Simulation summary

| Crystal | System | Method | Remark | NQCC C_Q for ¹⁷O [MHz] |
|---|---|---|---|---|
| underdense amorphous InGaZnO4 of density 5.53 g/cm³ | O atom (bonded to 2 In, 1 Ga and 1 Zn; 3.47 Å from the defect) at an O vacancy holding one H (charge -1; as H on metal; the missing O was bonded to 2 In and 1 Zn; nearest metals Zn at 1.7 Å, In at 1.7 Å, In at 2.3 Å, Zn at 3.2 Å and In at 3.3 Å) | HSE06 on r²SCAN geometries | such values missed their lab check; a learned potential made the glass; metals trap two of the electrons, and in HSE06 such forms are almost never as stable as charge +1 | -3.19 |
| amorphous phase of In-Ga-Zn-O with 2:1:2 cation stoichiometry | O atom (bonded to 2 Ga and 2 Zn; 2.64 Å from the defect) at an O vacancy holding one H (charge +1; as H on metal; the missing O was bonded to 1 In and 2 Ga; nearest metals Ga at 2.1 Å, Ga at 2.4 Å, In at 2.7 Å, Zn at 3.2 Å and Zn at 3.2 Å) | LAK on r²SCAN geometries | such values missed their lab check; a learned potential made the glass | 2.63 |
| amorphous phase of In-Ga-Zn-O with 1:3:2 cation stoichiometry | O atom (bonded to 1 In and 3 Zn; 3.03 Å from the defect) at an O vacancy holding two H (charge 0; as two H on metals; the missing O was bonded to 2 In and 1 Ga; nearest metals In at 1.8 Å, Ga at 1.8 Å, In at 2.3 Å, Ga at 3.1 Å and Ga at 3.2 Å) | HSE06 on r²SCAN geometries | such values missed their lab check; a learned potential made the glass | -3.03 |
| amorphous In-Zn oxide (In:Zn = 1:3) | O atom (bonded to 2 In and 2 Zn at 1.95 to 2.22 Å), defect-free, quenched sample 1 | HSE06 on r²SCAN geometries | such values missed their lab check; a learned potential made the glass | -1.86 |